- C11b MoSi2 (112)[1-10] symmetric tilt GB with Ag on Mo sites, solute coverage 1.22 atoms/nm²: DFT (PBEsol) (remark: not checked against measurements) segregation energy at the most favourable site relative to the corresponding bulk MoSi2 site, negative if bound -0.78 eV